Computed values

Task: estimate the HSE06+D3(BJ) result for 1T-HfTe2 (P-3m1).
Answer: density of electronic states g(E) within roughly 0.4 eV on either side of the Fermi level 0.189 states/eV per atom

Q: What does r2SCAN+rVV10 give for Ca3 Cu2 O5 (Immm, orthorhombic)?
A: The density of electronic states g(E) within roughly 0.4 eV on either side of the Fermi level is 0.187 states/eV per atom.

Task: estimate the r²SCAN result for Ta2FeCoNi4 (Cmmm).
Answer: density of electronic states g(E) within roughly 0.4 eV on either side of the Fermi level 0.603 states/eV per atom, spin polarization near the Fermi level -48.73 %, maximum phonon frequency at Γ (simulation cell) 273.0 cm^-1 and maximum atom-resolved spin moment 2.171 Bohr magnetons

Task: estimate the PBEsol+SOC result for Ba1 Cd3 O4 (Cmmm, orthorhombic).
Answer: density of electronic states g(E) within roughly 0.4 eV on either side of the Fermi level 0.136 states/eV per atom

Task: estimate the vdW-DF-cx result for Ta9Sn2Pb (C2/m) (-3.6% biaxial strain in the (100) plane).
Answer: density of electronic states g(E) within roughly 0.4 eV on either side of the Fermi level 0.918 states/eV per atom

Task: estimate the GGA-PBEsol result for Cd2 H8 Pd1 Pt1 (C2/m, monoclinic).
Answer: density of electronic states g(E) within roughly 0.4 eV on either side of the Fermi level 0.061 states/eV per atom

Q: What does GGA-PBEsol give for PtSiGe (Pmn21)?
A: The density of electronic states g(E) within roughly 0.4 eV on either side of the Fermi level is 0.354 states/eV per atom, the Hill-averaged shear modulus GH is 62.40 GPa, the polycrystalline Young's modulus (Hill) is 164.0 GPa, the maximum phonon frequency at Γ (simulation cell) is 397.2 cm^-1, the E_mix (ref. PtGe₂ and PtSi₂, both Pnnm) is -3.742 meV/atom and the polycrystalline Poisson's ratio ν (Hill average) is 0.314.

Task: estimate the HISS result for Nb2 Ti6 V1 Zn3 (Cmmm, orthorhombic).
Answer: density of electronic states g(E) within roughly 0.4 eV on either side of the Fermi level 0.807 states/eV per atom

Task: estimate the DFT-LDA result for triiron tetrasulfide (Fd-3m, cubic) (remark: doubtful).
Answer: density of electronic states g(E) within roughly 0.4 eV on either side of the Fermi level 1.021 states/eV per atom, spin polarization near the Fermi level -32.42 % and maximum atom-resolved spin moment 1.122 Bohr magnetons

Q: What does optB88-vdW give for Ta3AlC2 (P63/mmc) (+1% uniaxial strain along [0001])?
A: The density of electronic states g(E) within roughly 0.4 eV on either side of the Fermi level is 0.189 states/eV per atom.

Q: What does HSE give for NiSiP2 (C2)?
A: The density of electronic states g(E) within roughly 0.4 eV on either side of the Fermi level is 0.256 states/eV per atom.

Q: What does AM05 give for titanium(II) selenide (Pnma, orthorhombic)?
A: The density of electronic states g(E) within roughly 0.4 eV on either side of the Fermi level is 0.618 states/eV per atom.